First-principles data

Task: estimate the PBE+D3(BJ) result for hexagonal MoSe₄Ta (P6̄m2, hexagonal).
Answer: unit-cell parameter a 3.352 Å and unit-cell edge length c 12.66 Å

Task: estimate the GGA-PBE result for GeSi2O6 (C2).
Answer: unit-cell parameter a 8.803 Å, b-axis length 4.999 Å, unit-cell edge length c 5.572 Å, ρ_calc 3.045 g/cc, mean NN distance 1.645 Å and Ge–neighbour distance averaged over the 4 closest atoms 1.755 Å

Task: estimate the PBE+D3(BJ) result for an In atom occupying a Hf lattice site (site 5 of 5) in trigonal ordered HfSe₁.₂Te₀.₈ (P3m1, trigonal) (x_In = 20%).
Answer: unit-cell parameter a 3.775 Å, unit-cell edge length c 32.05 Å, average of the 6 shortest interatomic distances from the doping site 2.928 Å and relative change in mean atomic volume 1.710 %

Q: What does r²SCAN give for a vanadium atom occupying a P lattice site in cristobalite-type BO₄P (substitution level 1/5)?
A: The unit-cell parameter a is 4.421 Å, the unit-cell edge length c is 6.764 Å, the average of the 4 shortest interatomic distances from the doping site is 1.706 Å and the relative change in mean atomic volume is 4.668 %.

Task: estimate the PBE+D3(BJ) result for Cl substituting for Se (site 1 of 3) in InGa3Se3S (P3m1) (1 in 12).
Answer: unit-cell parameter a 3.802 Å, unit-cell edge length c 15.89 Å, average of the 3 shortest interatomic distances from the doping site 2.613 Å and relative change in mean atomic volume 0.185 %

Q: What does GGA-PBE give for a slab cut parallel to the (112̄0) plane of FNSr₂ (approximately 8 Å thick, {110} in cubic notation)?
A: The unit-cell parameter a is 6.564 Å, the b-axis length is 6.611 Å, the mean NN distance is 2.445 Å and the thickness excluding van der Waals radii is 5.597 Å.

Task: estimate the GGA-PBEsol result for a Si atom occupying an Al lattice site (next to 2 P and 2 Sb) in orthorhombic Al₃PSb₂ (Imm2, orthorhombic) (x_Si = 6.67%).
Answer: unit-cell parameter a 4.250 Å, b-axis length 12.53 Å, unit-cell edge length c 5.835 Å, average of the 4 shortest interatomic distances from the doping site 2.510 Å and relative change in mean atomic volume -0.443 %

Task: estimate the PBE+D3(BJ) result for a S atom occupying a Cl lattice site (2-fold site) in triclinic Cl₄Hf (P1̄, triclinic) (substitution level 1/24).
Answer: unit-cell parameter a 6.189 Å, b-axis length 6.333 Å, unit-cell edge length c 7.336 Å, average of the 2 shortest interatomic distances from the doping site 2.575 Å and relative change in mean atomic volume -0.340 %

Task: estimate the GGA-PBEsol result for orthorhombic GeHfO₄ (Cmmm, orthorhombic).
Answer: unit-cell parameter a 6.500 Å, b-axis length 6.627 Å, unit-cell edge length c 3.043 Å, ρ_calc 7.984 g/cc, mean NN distance 1.937 Å and Hf–neighbour distance averaged over the 6 closest atoms 2.056 Å

Q: What does GGA-PBE give for 2H-AlP?
A: The unit-cell parameter a is 3.888 Å, the unit-cell edge length c is 6.382 Å, the ρ_calc is 2.304 g/cc, the mean NN distance is 2.382 Å and the Al–neighbour distance averaged over the 4 closest atoms is 2.385 Å.
Experimentally, AlP (cubic, F-43m) has a density of 2.4 g/cm³ (300 K).

Task: estimate the GGA-PBEsol result for a Pb atom occupying an Ag lattice site in rhombohedral ordered AgCl₀.₅Br₀.₅ (R3̄m, rhombohedral) (substitution level 1/14).
Answer: unit-cell parameter a 3.989 Å, unit-cell edge length c 19.36 Å, average of the 6 shortest interatomic distances from the doping site 2.954 Å and relative change in mean atomic volume 3.445 %

Task: estimate the GGA-PBEsol result for an O atom occupying a C lattice site in cubic CNb (substitution level 1/16).
Answer: unit-cell parameter a 4.452 Å, average of the 6 shortest interatomic distances from the doping site 2.361 Å and relative change in mean atomic volume 0.296 %

Q: What does GGA-PBEsol give for an Ag atom occupying a Sr lattice site in hexagonal As₂CSc₂Sr₂ (P6̄m2, hexagonal) (substitution level 1/8)?
A: The unit-cell parameter a is 3.956 Å, the unit-cell edge length c is 12.32 Å, the average of the 4 shortest interatomic distances from the doping site is 2.816 Å and the relative change in mean atomic volume is -3.787 %.

Task: estimate the GGA-PBE result for NbMoN2 (P63/mmc).
Answer: unit-cell parameter a 2.908 Å and unit-cell edge length c 11.46 Å

Q: What does GGA-PBEsol give for a Zn atom occupying a Sb lattice site in rhombohedral FeO₃Sb (R3c, rhombohedral) (substitution level 1/6)?
A: The unit-cell parameter a is 5.403 Å, the unit-cell edge length c is 13.66 Å, the average of the 3 shortest interatomic distances from the doping site is 2.072 Å and the relative change in mean atomic volume is -5.291 %.

Task: estimate the r²SCAN result for In3GaGeTe5 (C2).
Answer: unit-cell parameter a 7.481 Å, b-axis length 21.64 Å and unit-cell edge length c 4.322 Å

Task: estimate the GGA-PBEsol result for rhombohedral CdGaInO₄ (R3m, rhombohedral).
Answer: unit-cell parameter a 3.378 Å, unit-cell edge length c 27.04 Å, ρ_calc 6.729 g/cc, mean NN distance 2.037 Å and Ga–neighbour distance averaged over the 5 closest atoms 1.949 Å

Task: estimate the r2SCAN+D3(BJ) result for Hf substituting for Zr in ZrCl3 (P63/mcm) (16.7% Hf).
Answer: unit-cell parameter a 6.338 Å, unit-cell edge length c 5.993 Å, average of the 6 shortest interatomic distances from the doping site 2.501 Å and relative change in mean atomic volume -0.443 %

Q: What does GGA-PBE give for melonite (NiTe₂)?
A: The unit-cell parameter a is 3.886 Å, the unit-cell edge length c is 5.333 Å, the ρ_calc is 7.473 g/cc, the mean NN distance is 2.598 Å and the shortest interatomic distance is 2.598 Å.
Measurements on it find a = 3.869, c = 5.308 Å (melonite, cadmium iodide type) and a density of 7.65 g/cm³ (CdI2 type, powder, pycnometric density, pycnometry).

Task: estimate the r²SCAN result for Na substituting for Mg (site 2 of 2) in MgZnO2 (Pmmn) (25% Na).
Answer: unit-cell parameter a 3.011 Å, b-axis length 4.235 Å, unit-cell edge length c 12.16 Å, average of the 6 shortest interatomic distances from the doping site 2.235 Å and relative change in mean atomic volume 1.805 %

Task: estimate the PBE+D3(BJ) result for monoclinic ordered Sb₂Se₁.₅Te₁.₅ (Pm, monoclinic).
Answer: unit-cell parameter a 7.173 Å, b-axis length 4.147 Å, unit-cell edge length c 9.953 Å, ρ_calc 6.389 g/cc, mean NN distance 2.922 Å and angle β between the conventional lattice vectors a and c 103.7 degrees

Task: estimate the PBE+D3(BJ) result for trigonal Pt₃Se₈V (P3̄m1, trigonal).
Answer: unit-cell parameter a 7.419 Å, unit-cell edge length c 5.028 Å, ρ_calc 8.786 g/cc, mean NN distance 2.516 Å and mean interlayer distance 5.028 Å

Task: estimate the r2SCAN+D3(BJ) result for Bi substituting for S (site 1 of 3) in Sn4S3Se5 (Pm) (1 in 6).
Answer: unit-cell parameter a 6.002 Å, b-axis length 3.836 Å, unit-cell edge length c 13.23 Å, average of the 3 shortest interatomic distances from the doping site 3.000 Å and relative change in mean atomic volume 0.856 %

Q: What does GGA-PBEsol give for a Zn atom occupying a Ga lattice site (site 2 of 2) in monoclinic Ga₄N₆ScY (Cm, monoclinic) (x_Zn = 25%)?
A: The unit-cell parameter a is 5.805 Å, the b-axis length is 10.16 Å, the unit-cell edge length c is 5.195 Å, the average of the 4 shortest interatomic distances from the doping site is 1.997 Å and the relative change in mean atomic volume is 0.734 %.

Task: estimate the GGA-PBE result for rhombohedral C₅Ti₄W (R3̄m, rhombohedral).
Answer: unit-cell parameter a 3.065 Å and unit-cell edge length c 37.72 Å

Q: What does GGA-PBEsol give for a Cr atom occupying a vanadium lattice site in cubic VZn₃ (Pm3̄m, cubic) (substitution level 1/8)?
A: The unit-cell parameter a is 3.760 Å, the average of the 12 shortest interatomic distances from the doping site is 2.647 Å and the relative change in mean atomic volume is -0.462 %.

Task: estimate the PBE+D3(BJ) result for P substituting for S in MoSSe (R3m) (under -3% of biaxial strain in the (0001) plane (on the ordered crystal's own axes), 1 in 12).
Answer: unit-cell parameter a 3.120 Å, unit-cell edge length c 18.36 Å, average of the 3 shortest interatomic distances from the doping site 2.401 Å and relative change in mean atomic volume -1.973 %

Task: estimate the GGA-PBEsol result for a Mn atom occupying a Fe lattice site in tetragonal FeLaSi (P4/nmm, tetragonal) (substitution level 1/8).
Answer: unit-cell parameter a 4.046 Å, unit-cell edge length c 7.061 Å, average of the 4 shortest interatomic distances from the doping site 2.354 Å and relative change in mean atomic volume 0.414 %

Task: estimate the PBE+D3(BJ) result for an As atom occupying a Se lattice site (site 5 of 7) in trigonal ordered SnS₀.₂₅Se₁.₇₅ (P3m1, trigonal) (substitution level 1/21).
Answer: unit-cell parameter a 3.848 Å, unit-cell edge length c 23.07 Å, average of the 3 shortest interatomic distances from the doping site 2.710 Å and relative change in mean atomic volume -1.993 %

Task: estimate the GGA-PBE result for a F atom occupying an O lattice site (next to 1 Hf and 1 Pb) in tetragonal Ba₂HfO₆Pb (P4/mmm, tetragonal) (substitution level 1/24).
Answer: unit-cell parameter a 6.093 Å, unit-cell edge length c 4.273 Å, average of the 2 shortest interatomic distances from the doping site 2.301 Å and relative change in mean atomic volume 2.051 %

Q: What does GGA-PBEsol give for a Sn atom occupying a Sb lattice site in tetragonal Ga₃S₄Sb (I4/mmm, tetragonal) (substitution level 1/4)?
A: The unit-cell parameter a is 5.376 Å, the unit-cell edge length c is 10.67 Å, the average of the 6 shortest interatomic distances from the doping site is 2.720 Å and the relative change in mean atomic volume is -0.119 %.

Task: estimate the r²SCAN result for SnSiO4 (C2221).
Answer: unit-cell parameter a 7.209 Å, b-axis length 7.226 Å and unit-cell edge length c 7.415 Å